DFT results

- an O vacancy in amorphous In-Si-Zn oxide (In:Si:Zn = 3:1:2), Fermi level at the conduction band minimum, against ½O2: DD-PBE0 (remark: a learned potential made the glass; not checked against measurements; some of its traps are shallow in r2SCAN, and may ionise in a larger cell) standard deviation of the site-dependent formation energy for the charge state q = 0 0.72 eV
- chlorine incorporated in place of oxygen in an amorphous In-Ga-O network (In-to-Ga ratio of 1 to 5), E_F at the CBM, chemical potentials referenced to ½Cl2 and ½O2: HSE06 (relaxed in HSE06) (remark: a learned potential made the glass; not checked against measurements) standard deviation of the site-dependent formation energy for the charge state q = +1 0.55 eV
- chlorine incorporated in place of oxygen in an amorphous Ga-Zn-O network (Ga-to-Zn ratio of 1 to 2), E_F at the CBM, chemical potentials referenced to ½Cl2 and ½O2: DFT (r2SCAN) (remark: a learned potential made the glass; not checked against measurements; some of its traps are shallow in r2SCAN, and may ionise in a larger cell) standard deviation of the site-dependent formation energy for the charge state q = -1 0.59 eV
- V_O in a-In-Al-Zn-O (In:Al:Zn = 3:1:2), Fermi energy at E_C, chemical potential set by ½O2: DFT (r2SCAN) (remark: a learned potential made the glass; not checked against measurements; some of its traps are shallow in r2SCAN, and may ionise in a larger cell) standard deviation of the site-dependent formation energy for the charge state q = 0 0.81 eV